Computed values

Al₄Sb₃As [P-43m], point defect Ti_Al, an ordered alloy by hybrid DFT (HSE06) (remark: this method missed its lab check on levels) => ZPL (h⁺ capture at q = -1) 1.04 eV, structural relaxation energy after a defect of charge -1 captures a hole 0.09 eV, peak emission energy Eem for hole capture at charge -1 (if radiative) 0.95 eV, emission bandwidth at 300 K for hole capture by a center of charge -1 0.16 eV
bulk GaAs (F-43m) in which 1.56% of the arsenic sites are occupied by antimony (impurity density 3.4×10²⁰ cm⁻³), periodic array of neutral dopants, at the undoped r2SCAN lattice by DFT (r2SCAN) (remark: not checked against measurements) => calculated lattice-strain contribution to the doping-induced band gap change -0.032 eV
In-Ga-Zn oxide (amorphous, 1:1:2 metal atomic ratio), Zn atom (bonded to 4 O; 3.76 Å from the defect) at an O vacancy (charge +2; the missing O was bonded to 1 Ga and 3 Zn; nearest metals Zn at 2.1 Å, Zn at 2.3 Å, Ga at 2.9 Å, Zn at 2.9 Å and Zn at 3.4 Å) by HSE06 on r2SCAN geometries (remark: such values missed their lab check; a learned potential made the glass) => electric quadrupole interaction constant C_Q(⁶⁷Zn) -19.6 MHz
monoclinic ZrO2 [P21/c], Ga on Zr's site next to interstitial F, charge -1, spin 1/2, about C1 symmetry, nucleus: O with 1 O at 2.07 Å and 3 Zr at 2.09 to 2.17 Å, 2.07 Å from the atom with the most spin by PBEsol on HSE06 geometries (remark: this charge is never the stable one) => isotropic hyperfine interaction with the oxygen-17 nucleus -35.1 MHz, ¹⁷O anisotropic HFCC A_aniso (A∥ = A_iso + 2A_aniso) -57.1 MHz, ¹⁷O quadrupole coupling constant -3.95 MHz, spin-up minus spin-down electron count in the atom's Voronoi cell 0.356 electrons
Mn_Al at the Σ11 (113)[1-10] symmetric tilt boundary in L1_2-ordered Al₃Sc, most stable site, one solute atom per 1.11 nm² by DFT (r2SCAN) => shortest Mn–Al interatomic distance involving the solute 2.81 Å, shortest Mn–Sc interatomic distance involving the solute 2.93 Å, Bader charge on the Mn solute atom -0.32 e, atomic magnetic moment of the Mn solute, Hirshfeld partitioning 3.78 μ_B, Voronoi atomic volume of segregated Mn 18.0 Å^3
bilayer of a-HfO₂ on top of a-In₂O₃, O atom (bonded to 3 Hf at 2.15 to 2.60 Å and 1 In at 2.18 Å; 2.3 Å from the defect's centre; 0.4 Å into the amorphous HfO2 from the interface) at an O vacancy (charge +2; at the interface) in a stack by PBEsol ΔSCF on HSE06 geometries (remark: atoms' shifts narrowly missed their lab check; one small model of the interface; includes a wider rearrangement of the stack) => O 1s core-level shift (CLS) referenced to the same atom in the defect-free cell 0.53 eV, ΔEB^initial(O 1s) vs. the same atom without the defect 0.66 eV, core-hole screening contribution to the O 1s shift with respect to the same atom in the absence of the defect -0.13 eV
AlN(0001) after 8.0 HF per nm² adsorb on a surface having three Al–OH and one Al–H₂O per four top-layer Al atoms, 1.00 nm² cell by r2SCAN+rVV10 (remark: a rebuilt layer, which a real surface needn't reach; the polar slab has an unscreened field; the starting surface has a lower form) => average Bader charge before modification on lifted surface O bonded to 1 added H -1.44 e, ⟨q_Bader⟩ after modification, lifted surface O bonded to 1 added H -1.27 e
low-cristobalite SiO₂(101) with surface fluorine at an areal density of 4.9 nm⁻², C atom (in C9H17N2Zr; bonded to 3 H and N; one of 4 alike) of reacted ZrCp(NMe2)3 (split into C9H17FN2Zr (with F from the slab, with no bond to the surface) and C2H6N (on Si)), coverage 0.61 per nm² by r2SCAN ΔSCF on r2SCAN+rVV10 geometries (remark: its lab check passed, but had no case like this; other products may be lower) => C 1s core ionization energy (relative to the vacuum level of the surface with no adsorbate, calibrated using one experimental peak) 291.25 eV
the reaction Al(CH3)2Cl* → Al(CH3)Cl* + CH3* on Al-terminated RuAl(100) precovered with 1.9 chd per nm², 1.61 nm² cell, chd: 1,3-cyclohexadiene by r2SCAN+rVV10//rev-vdW-DF2 (remark: the same calculation in rev-vdW-DF2 missed its lab check on clean surfaces' barriers) => reaction barrier measured from the adsorbed reactant 1.15 eV, transition-state energy referenced to the vapor-phase reactant -0.89 eV
an As dangling bond (backed by two Ga) near the interface of Al2O3 on As-terminated GaAs(001), 0.7 Å into the GaAs from interface 1, the upper As-terminated (001) face of GaAs against Al2O3, total charge 0, reaction: among the atoms of As-H + HF, a step that breaks As-H and F-H and forms As-As and H-H by hybrid DFT (HSE06) (remark: one path at one site in one model; a more direct path may be much lower; a doubtful saddle; no saddle lies above both ends; not checked against measurements) => reverse barrier 1.35 eV
loss of one H atom from adsorbed (CH₃)₂NNH₂ to the Mo(110) surface, leaving CH₃N(CH₂)NH₂* and H*, at a fluorine precoverage of 10.7 atoms per nm², 1.12 nm² cell by harmonic transition-state theory on optB88-vdW//rev-vdW-DF2 (remark: the same calculation in rev-vdW-DF2 missed its lab check on clean surfaces' barriers; the layer rearranges into a higher form than its reference, and a lower one may exist; the layer has a lower arrangement that the search missed; the barrier may be too high, as the path starts above the reactants' lowest state; may be too fast, as any rise to the separated fragments isn't counted) => log10(k1/s⁻¹), forward step, T = 200 °C 4.9, log10(k1/s⁻¹), forward step, T = 300 °C 6.4, log10(k1/s⁻¹), forward step, T = 400 °C 7.3
protonolysis reaction Mo(OH)₃Cl₂(g) + H₂O(g) → Mo(OH)₄Cl(g) + HCl(g) by transition-state theory with Eckart tunneling on PW6B95-D3(BJ)//ωB97X-D3(BJ) (remark: the same calculation in ωB97M-V missed its lab check on rates) => log10 k_HPL at 100 °C (k in cm³/molecule/s) -17.2, log10 k_HPL at 200 °C (k in cm³/molecule/s) -16.5, log10 k_HPL at 300 °C (k in cm³/molecule/s) -16.0, log10 k_HPL at 400 °C (k in cm³/molecule/s) -15.6
the gas-phase oxidative addition Ru(PF3)4 + CH4 → RuH(CH3)(PF3)4 by r2SCAN-D4//ωB97X-D3(BJ) (remark: the same calculation in ωB97M-V missed its lab check on transition metals' reaction enthalpies) => molar reaction enthalpy ΔrH at T = 298 K -72.3 kJ mol⁻¹
zinc-blende GaAs [F-43m], point defect W_Ga, neutral, 1 unpaired electron, 1e20 defects/cm³ by r2SCAN + T-matrix and Boltzmann transport (remark: this method missed its lab check; leaves out scattering by the defect's spin or reorientation; rough, as the forces aren't linear in the displacement; the force constants are rough; sensitive to a small gap between the defect's levels) => lattice thermal conductivity κL at 300 K in the mass-only approximation for defect scattering 26.8 W m-1 K-1, lattice thermal conductivity κL at 300 K including only the force-constant perturbation of the defect 30.9 W m-1 K-1
Si-H bond scission in Si(SiH₃)₂F-H by OH⁻ and N(CH₃)₄⁺ in aqueous solution (model of silicon), 3 further explicit waters, etchant at 1 mol/L, its parts already together, associative path by LC-ωPBE-D3(BJ)/SMD//B3LYP-D4 (remark: this method missed its lab check; the change with temperature is unreliable) => log10 of the reaction rate per bond in 1/s from the Eyring equation at 80 °C with the preassociated etchant complex at 1 M 5.4
bare, unpassivated (001) surface of the monoclinic polymorph of HfO₂, F atom (bonded to Si) of intact adsorbed SiF4, coverage 0.95 per nm² by PBEsol ΔSCF on r2SCAN+rVV10 geometries (remark: its lab check passed, but had no case like this; the surface is metastable, as it has a lower form; at best metastable, as a reacted form is lower; a bond of the surface opens) => F 1s core ionization energy (relative to the vacuum level of the surface with no adsorbate, calibrated using one experimental peak) 692.74 eV